SrNbO3 (Pm-3m): calculated and measured properties

### Lattice constant a
| source | value | notes |
|---|---|---|
| LDA | 3.989 Å | calculated |
| expt. | 4.023 Å | cubic perovskite |